compound & space group & system & method & result \\
\hline
TaSn$_{2}$Pt$_{2}$Se$_{10}$ & P$\bar{3}$m1 & +1.6% strain along the [1$\bar{1}$00] axis, no transverse cell relaxation & HSE06+D3(BJ) & computed electronic band gap 0.00 eV \\
Co4AgIr & P4/mmm & - & PET-OMat-S (machine-learned potential) & ΔH$_{f}$ 0.18 eV per atom \\